Calculated properties

| crystal | space group | system | functional | remark | result |
|---|---|---|---|---|---|
| ordered Al0.5In0.5O | I4mm | +2% uniaxial strain parallel to [110] | DFT-PBEsol | - | atomic volume 15 Å³ per atom |
| MgZn5S4Te2 | Cm | on the lattice of CdZn5S4Te2 | GLLB-SC | - | calculated bandgap energy 1.8 eV |
| Ca3GaO | Pm-3m | +0.8% (001) biaxial strain | MACE-MPA-0 (machine-learned potential) | - | lowest zone-center optical phonon frequency (negative if imaginary) 90.97 cm-1 |
| MgZr3N | Pm-3m | - | DFT (r2SCAN) | - | atomic volume 18 Å³ per atom |
| RuCu3 | Pmmm | - | DFT (LDA) | - | calculated bandgap energy 0.0 eV |
| Na3MoO3F3 | R3 | - | DFT-PBEsol | - | lowest zone-center optical phonon frequency (negative if imaginary) 123.7 cm-1; relative permittivity εr (electronic contribution, averaged over directions) 2.545; zero-frequency electronic refractive index (directional average) 1.595; ne − no -0.093 |
| CaLa2ZrO6 | R-3 | - | hybrid DFT (HSE06) | doubtful: it includes the strain energy of another functional's geometry | ΔEf -3.5 eV/atom |
| ordered ZnSn0.5Si0.5As2 | I-42m | - | DFT (LDA) | - | atomic volume 23 Å³ per atom |